[r²SCAN+rVV10] amorphous SiO2 with 4.1 OH/nm², band of the rock of CH3 bonded to Si (the 2nd highest in wavenumber of 3 such; one mode per cell) at the reacting site after the step O-H* + SiMe3(NEt2) → O-SiMe2(NEt2)* + CH4, 1.5 nm² cell (remark: such values missed their lab check in r2SCAN+rVV10; one small patch, and a learned potential made the glass; the product may have lower forms): harmonic wavenumber = 745 cm-1